Task: estimate the HSE06@PBE result for neutral In on the Ga site (site 1 of 2) in monoclinic indium gallium aluminum arsenide (InGa2AlAs4) (Pm) (cell size N_atoms = 32).
Answer: calculated maximum gap around the Fermi energy 1.049 eV and calculated HOMO-LUMO gap 1.049 eV

Task: estimate the TM result for tetragonal cesium sodium tantalum sulfide (CsNa2TaS4) (I-42m) (remark: doubtful: it includes the strain energy of another functional's geometry).
Answer: formation energy -1.23 eV atom⁻¹

Q: What does PBE0 give for Pb incorporated on the Bi sublattice in monoclinic potassium bismuth oxide (KBiO2) (C2/c) (substituted fraction x = 1/8)?
A: The calculated maximum gap around the Fermi energy is 1.670 eV, the calculated HOMO-LUMO gap is 1.638 eV, the total spin moment per cell is 1 μ_B and the largest single-site spin moment (m_max) is 0.178 μ_B.

Task: estimate the r²SCAN result for InGa5PAs5 (P1).
Answer: In–neighbour distance averaged over the 4 closest atoms 2.597 angstrom

Q: What does r²SCAN give for Li incorporated on the Pd sublattice (site 2 of 2) in orthorhombic Ti-Pd-Ag compound Ti3Pd4Ag (Pmma) (substituted fraction x = 1/16)?
A: The unit-cell edge length a is 9.115 angstrom, the lattice constant b is 5.689 angstrom, the unit cell dimension c is 4.776 angstrom, the average distance from the dopant site to its 12 nearest neighbors is 2.810 angstrom and the volume change per atom is 0.050 %.

Q: What does BEEF-vdW give for the (110) surface plane of cubic Cu-Sn compound CuSn2 (Fm-3m) (11.3 Å thin film)?
A: The WF is 4.45 eV.

Task: estimate the PBEsol+DMFT result for a neutral Ti vacancy (4-fold site) in Ti5Ni4P4 (P-1) (26-atom cell).
Answer: highest long-lived on-site d-electron moment in the paramagnetic (PM) phase 0.158 μ_B and maximum equal-time d-shell moment 1.635 μ_B

Task: estimate the r²SCAN result for the (001) surface plane of orthorhombic thallium iron bromide (TlFeBr3) (Pnma) (15.1 Å thin film).
Answer: IP 4.96 eV

Q: What does SevenNet-l3i5 (machine-learned potential) give for the (11-20) surface of CoNiCu4 (R-3m) (3.8 Å film)?
A: The surface energy γ is 1.13 J/m2.

Q: What does PBEsol give for the neutral In vacancy (site 4 of 4) in tetragonal Ca-La-In compound CaLa2In9 (P4/mmm) (24-site supercell, all Δμ = 0 relative to the elemental phases)?
A: The energy of formation is 1.21 eV.

Task: estimate the r2SCAN+SOC result for In incorporated on the Sn sublattice in tetragonal palladium tin phosphide (Pd5SnP) (P4/mmm) (substituted fraction x = 1/4).
Answer: DOS within ~0.4 eV of E_F 0.345 states/eV per atom

Q: What does LDA give for neutral Bi on the Ca site (site 2 of 2) in tetragonal calcium bismuth antimonide (Ca8BiSb5) (I-4) (cell size N_atoms = 28)?
A: The DOS within ~0.4 eV of E_F is 0.556 states/eV per atom.

Q: What does SOGGA11 give for orthorhombic calcium vanadium oxide (CaV2O5) (Pmmn)?
A: The largest single-site spin moment (m_max) is 0.901 μ_B.

Task: estimate the r2SCAN+rVV10 result for the neutral Ni vacancy (site 2 of 2) in rhombohedral magnesium nickel iridium oxide (MgNi2IrO6) (R3) (40-site supercell, all Δμ = 0 relative to the elemental phases) (remark: doubtful: it includes the strain energy of another functional's geometry).
Answer: energy of formation 4.05 eV

Task: estimate the HSE06 result for In incorporated on the Ga sublattice in monoclinic gallium aluminum antimonide (GaAl2Sb3) (P2) (substituted fraction x = 1/4).
Answer: calculated maximum gap around the Fermi energy 1.247 eV and calculated HOMO-LUMO gap 1.247 eV

Task: estimate the SevenNet-0 (machine-learned potential) result for rhombohedral Sc-Pt-Ag compound Sc4Pt2Ag (R-3m) (remark: without LO-TO splitting).
Answer: highest Γ-point phonon frequency 211 cm⁻¹